Calculated properties

* amorphous In-Ga-Zn oxide (In:Ga:Zn = 10:1:1), In atom (with a share of the trapped electrons; neighbours O at 2.14, 2.15 and 2.26 Å; nearest metal In at 2.85 Å; 2.05 Å from the defect) at an O vacancy (charge 0; the missing O was bonded to 3 In and 1 Zn; nearest metals In at 2.1 Å, In at 2.1 Å, Zn at 2.6 Å, In at 2.9 Å and Zn at 3.7 Å): r2SCAN (remark: not checked against measurements; a learned potential made the glass; with the core hole its sign may differ) initial-state In 1s binding-energy shift (relative to its element's mean in the defect-free film) 0.60 eV, initial-state In 1s binding-energy shift (relative to the same atom without the defect) -0.05 eV
* amorphous phase of In-Ga-Zn-O with 2:3:1 cation stoichiometry, In atom (bonded to 7 O; to 6 O without the defect; 3.23 Å from the defect) at interstitial H (charge -1; as a hydroxyl; nearest metals Ga at 2.5 Å, In at 2.6 Å, In at 2.7 Å, In at 3.0 Å and In at 3.2 Å): r2SCAN (remark: not checked against measurements; a learned potential made the glass; it may ionize in a larger cell; metals trap two of the electrons, and in HSE06 such forms are almost never as stable as charge +1; without the cell's charged background, about 0.2 eV higher per unit of positive charge; with the core hole its sign may differ) initial-state In 1s binding-energy shift (relative to its element's mean in the defect-free film) 0.33 eV, initial-state In 1s binding-energy shift (relative to the same atom without the defect) 0.10 eV